RuCp2 adsorbed on bare GaAs(110), adsorbed without dissociation, 0.74/nm² by r2SCAN+rVV10 (remark: this method missed its lab check) => adsorption energy, negative when adsorption is favourable -0.67 eV
bare Ru(0001), reaction CoCp(CO)2 → CoCp(CO)2* (between the inhibitors; CoCp(CO)2 = dicarbonyl(cyclopentadienyl)cobalt) at a full inhibitor layer of (dimethylamino)trimethylsilane (bound by SiMe3(NMe2) → SiC5H14N* + ½ H2; 1.9 per nm²), 1.57 nm² cell, gas at 10 Pa by transition-state theory on r2SCAN+rVV10 (remark: not checked against measurements; from a constrained structure, not a true saddle; the inhibitors move aside, over an unknown barrier; the top may be a constrained point on the way into the layer; with estimated vibrations) => log10 of the frequency factor for reaction of the adsorbed molecule in s⁻¹ at 250 °C 12.0, log10 of the forward rate constant from the adsorbed state (s⁻¹) at 250 °C 5.2
free-standing HfO2 slab (parent phase: polar orthorhombic Pca21, orientation: (001), cation layers: 6), c as the polar axis, per 1×2 cell of area 52 Å²: 2 Sc replacing Hf in the innermost layers, 1 O missing, negative surface decorated with 2 H⁺ and positive surface with as many OH⁻ by r2SCAN+rVV10 (remark: not checked against measurements; sensitive to the arrangement of H; its sign can depend on which middle layer the dopants took) => doping-induced change in the vacuum level difference (positive polar surface minus negative polar surface) -1.45 eV
low-density a-InGaZnO4 (ρ = 5.53 g/cm³), In atom (bonded to 5 O; to 6 O without the defect; 2.30 Å from the defect) at an O vacancy (charge +2; the missing O was bonded to 1 In and 2 Ga; nearest metals In at 2.3 Å, Ga at 2.5 Å, Zn at 2.9 Å, Ga at 3.1 Å and Ga at 3.5 Å) by HSE06 on r2SCAN geometries (remark: such values missed their lab check, which had only other elements; a learned potential made the glass) => ¹¹⁵In quadrupole coupling C_Q (eQV_zz/h) 257 MHz
biaxially strained H-covered Si(001)-(2×1), ε = +1.5%, reaction PH3(g) + H* → PH2* + H2(g) (exchange with a surface group; the two bonds swap partners) at a surface Si atom, 2.44 nm² surface cell by ωB97M-V//r2SCAN+rVV10 (remark: not checked against measurements) => ΔE_ads before reaction (negative if bound) -0.31 eV, energy of reaction between isolated reactants and isolated products -0.20 eV, reaction energy to the adsorbed product state, referenced to the separated reactants, before desorption -0.25 eV, energy required to desorb the gaseous product 0.05 eV
gas-phase reaction Ta(tBu)F4 → TaHF4 + Me2C=CH2 by PBE0-D3(BJ) (remark: not checked against measurements) => one-step activation enthalpy at 298 K 133.5 kJ/mol, ΔS‡ (298 K, 1 bar), one step -16 J/(mol K)
(0001)-oriented α-Al2O3 with a hydroxylated surface, 15.3 bridge-bonded OH per nm², reaction (O)2Al(OiPr)* + H2O → (O)2Al(OH)* + iPrOH (co-reactant's ligand exchange; following O-H* + AlMe2(OiPr) → O-AlMe(OiPr)* + CH4 and then O-H* + O-AlMe(OiPr)* → (O)2Al(OiPr)* + CH4; the grafted Al is bonded to one Al, two O and one OH of the surface), 1.37 nm² surface cell by rev-vdW-DF2//r2SCAN+rVV10 (remark: not checked against measurements) => ΔE_ads before reaction (negative if bound) -0.71 eV, energy of reaction between isolated reactants and isolated products 0.13 eV, reaction energy to the adsorbed product state, referenced to the separated reactants, before desorption -0.47 eV, energy required to desorb the gaseous product 0.60 eV
gaseous IrH2F, name: fluorodihydridoiridium by ωB97M-V//ωB97X-D3(BJ) (remark: not checked against measurements) => vertical ionization potential 9.60 eV, AIE 9.48 eV, electron affinity at the fixed neutral geometry 0.94 eV, adiabatic EA 2.27 eV, vertical detachment energy of the anion 2.48 eV
breaking of the Si-O bond in a cluster model of SiO2, Si(OSiH3)3-OH, on reaction with NH3 in the aqueous phase, explicit solvation by 3 further H2O, 1 mol dm⁻³ etchant, by an associative mechanism by ωB97M-V/SMD//B3LYP-D4 (remark: this method missed its lab check) => ΔG of the reactant complex vs. separated reactants (25 °C) 14.8 kJ/mol, G(TS1) − G(separated reactants) for Si–N formation at 25 °C 54.4 kJ/mol, relative free energy ΔG of the adduct IM1 at 25 °C (separated reactants taken as zero) 44.8 kJ/mol, ΔG(separated reactants → transition state 2) for forming the Si–O bond at 25 °C 80.6 kJ/mol, ΔG(IM2) relative to isolated reactants (adduct, T = 25 °C) 76.3 kJ/mol, G_rel of the 3rd TS (3 H transfers, T = 25 °C, separated reactants as reference) 102.5 kJ/mol
hexagonal AlN (P6_3mc, #186), C solute atom at an N lattice site near the I2 SF on (0001), q = -1 by HSE06 on r2SCAN geometries (remark: not checked against measurements) => dopant segregation energy at the site closest to the fault plane, taken from the side of the polar fault with the lower dopant energy, negative values meaning segregation is favored 0.296 eV, minimum segregation energy over sites near the planar fault, for the side of the polar fault on which the defect has the lower energy, negative if bound to the fault 0.001 eV
m-hafnium oxide, technetium substituting for hafnium, net spin 0 μB at charge -3 and 1 μB at charge -4, in a metastable form at charge -3 by DFT-HSE06 (remark: one charge is never the lowest (negative U); a lower electronic state was found; the host also self-traps holes; such values missed their lab check) => emission FWHM at 0 K for hole capture in charge state -4 0.47 eV
OH-terminated α-cristobalite SiO2(101) bearing 4.9 single Si–OH groups per square nanometer, Cl atom (bonded to Ta; Cl-Ta 2.35 Å; one of 4 alike) of intact adsorbed TaCl5, areal coverage of 0.61 per square nanometer by HSE06 ΔSCF on r2SCAN+rVV10 geometries (remark: its lab check passed, but had no case like this) => chlorine 2p3/2 ionisation energy referred to the adsorbate-free surface's vacuum level after calibration against a single measured line 204.78 eV
a Ga dangling bond (backed by three N) near the interface of SiO2 on the polar faces of GaN, 0.7 Å into the GaN from interface 1, the Ga face, (0001), of GaN against SiO2, total charge +1, reaction: Ga-H + H on an anion → bare Ga + H2 by DFT-HSE06 (remark: one path at one site in one model; not checked against measurements) => activation barrier in the forward direction 0.42 eV, reverse reaction barrier 0.16 eV, ΔE_rxn 0.25 eV
oxygen interstitial near the interface between orthorhombic HfO2(100) and amorphous SiO2, amorphous SiO2 layer, 6.2 Å away from interface 2, bonded to 2 silicon atom(s) when the charge is 0 and 2 when it is -2 by DFT-HSE06 (remark: one site in one model; the defect moves or rebonds away from this site; its depth differs with its charge; this method missed its lab check) => U_eff (q = -1) -0.66 eV
*CH2CHCCH2 + *O → *CH2CCHCH + *OH on Rh(111) by RPBE//rev-vdW-DF2 => barrier height from the separately adsorbed reactants 1.60 eV
fluorine-on-oxygen substitutional defect in amorphous indium-gallium-zinc oxide (In:Ga:Zn molar ratio of 2:2:1), O site, first coordination shell in the undefected structure: 2 Ga (1.87, 1.90 Å) + 1 In (2.33 Å) by DFT-HSE06 (remark: a learned potential made the glass; not checked against measurements; one site in one model) => (+1/−1) transition level below the conduction band -1.05 eV
SiFCH3 on the Co/Si-terminated (100) surface of CoSi by optB88-vdW//rev-vdW-DF2 (remark: the same calculation in rev-vdW-DF2 missed its lab check) => formation energy w.r.t. CH4(g) + SiH4(g) + HF(g) + H2(g) -1.76 eV
*HCOOH + *O → *HCOO + *OH on Mo(111) by rev-vdW-DF2 => r(O···H) of the scissile bond in the transition structure 1.13 Å, forming H-O bond distance at the TS 1.36 Å, modulus of the imaginary harmonic frequency of the transition structure on a rigid slab 609 1/cm, net QTAIM charge on the adsorbate in the transition state -1.87 e, zero-point energy contribution to the forward activation barrier -0.08 eV
one tin atom incorporated in gamma-phase TiAl at the aluminum lattice site 5.5 Å below the (110) surface terminated by aluminum, orientation given in four-atom-cell notation by rev-vdW-DF2 => height h of Sn above the top atoms of the bare surface -5.51 Å, off-site displacement of Sn 0.03 Å, r(Sn–nearest Al) 2.84 Å, r(Sn–nearest Ti) 2.88 Å, Bader effective charge of Sn -1.46 e, maximum atomic displacement d_max in the host 0.10 Å
an isolated pair of neutral Sc and Zn atoms, lowest electronic state found, classical scattering by the repulsive part of the potential, by centre-of-mass energy by scalar-relativistic MP2 (remark: not checked against measurements) => σ_m at 100 eV 3.45 Å², σ_m at 300 eV 2.02 Å², σ_m at 1000 eV 1.05 Å², σ_m at 3000 eV 0.533 Å²
the reaction PF* → F* + P* on Si-terminated NiSi2(111) by rev-vdW-DF2 => r(F···P) of the scissile bond in the transition structure 1.84 Å, modulus of the imaginary harmonic frequency of the transition structure on a rigid slab 241 1/cm, net QTAIM charge on the adsorbate in the transition state -0.63 e, zero-point energy contribution to the forward activation barrier -0.03 eV
non-defect Ga-O bond near the interface of a-InGaZnO4 covered by a-HfO2, 1.4 Å into the amorphous InGaZnO4 from interface 1, total charge 0, reaction: among the atoms of Ga-O + HF, a step that breaks Ga-O, In-O, In-O, In-O, In-F, In-O, In-O, Zn-O, Zn-O, O-Hf, O-Hf and Hf-O and forms Ga-F, Ga-O, Ga-O, Ga-O, In-O, In-O, In-O, In-O, Zn-O, O-Hf, Hf-O, Hf-O and Hf-H by RPBE (remark: one path at one site in one model; may include a change elsewhere in the stack; not checked against measurements) => E_IS relative to neutral site + HF(g) -0.16 eV, energy change from the isolated neutral site and gaseous HF to the final state 0.92 eV
α-Ga2O3 (R-3c, #167), point defect Y(Ga), with 1 × 10²⁰ cm⁻³ of charge-neutral defects by r2SCAN + T-matrix and Boltzmann transport (remark: this method missed its lab check) => mean defect scattering rate of 1.5 THz phonons 0.93 ns⁻¹, mean defect scattering rate of 2 THz phonons 3.8 ns⁻¹, mean defect scattering rate of 3 THz phonons 67 ns⁻¹, mean defect scattering rate of 4 THz phonons 86 ns⁻¹, mean defect scattering rate of 6 THz phonons 40 ns⁻¹, mean defect scattering rate of 8 THz phonons 87 ns⁻¹
cubic Cu (Fm-3m, #225), Pt solute atom at an Cu lattice site, coherent TB on (111), by PBEsol on r2SCAN geometries (remark: not checked against measurements) => ΔE_seg (site adjacent to the fault plane, nearest position, negative = segregation favored) 0.000 eV, segregation energy at the lowest-energy site near the fault (negative = bound) -0.005 eV